Tl2ZnSnSe4 (space group I-42m), (100) surface, 8.0 Å film by HSE06 -> ionization potential 6.37 eV
B-Ta2O5 (space group C2/c), (001) surface, 13.4 Å film by HSEsol -> ionization potential 9.59 eV
orthorhombic BaMgO2 (space group Pnma), (001) slab, d_slab = 12.0 Å by r2SCAN -> ionization potential 5.04 eV
trigonal SrBeAsH (space group P3m1), (11-20) slab, d_slab = 4.0 Å by r²SCAN+D3(BJ) -> ionization potential 4.26 eV
monoclinic BaTiO3 (barium metatitanate) (space group C2/c), (010) slab, d_slab = 10.8 Å by HSE06 -> ionization potential 6.51 eV
NiSiSe, slab model of the (100) surface, film thickness ~8 Å by MGGAC -> ionization potential 4.97 eV
orthorhombic VO2 (vanadium(IV) oxide) (space group Cmcm), (110) slab, d_slab = 14.0 Å by HSEsol (remark: doubtful: this k-mesh is coarse for a metal) -> ionization potential 5.03 eV
monoclinic At2Br (space group C2), two-dimensional structure, 1-layer by LDA -> ionization potential 5.91 eV
monoclinic ordered In0.5Al0.5S (space group C2), (100) slab, d_slab = 20.0 Å by HSE06 -> ionization potential 4.84 eV
orthorhombic ordered CdS0.5Te0.5 (space group Pmc21), (010) slab, d_slab = 15.0 Å by HSE06 -> ionization potential 5.69 eV
ZrO2 (zirconium(IV) oxide), slab model of the (110) surface, film thickness ~7 Å by r2SCAN -> ionization potential 6.13 eV
hexagonal CsScS2 (space group P63/mmc), (11-20) slab, d_slab = 3.8 Å by r²SCAN+rVV10 -> ionization potential 5.19 eV
cubic RhSbS (space group P213), (001) slab, d_slab = 6.0 Å by sX-LDA -> ionization potential 5.36 eV
monoclinic AgBS2 (space group C2/c), (001) slab, d_slab = 4.6 Å by PBEsol -> ionization potential 6.17 eV
Sr2SeBr2, S_Br defect in a sheet, 1 in every 14 substituted by PBEsol -> ionization potential 6.54 eV
monoclinic MgAgCl3 (space group P21/m), (110) slab, d_slab = 13.1 Å by HSE06 -> ionization potential 7.62 eV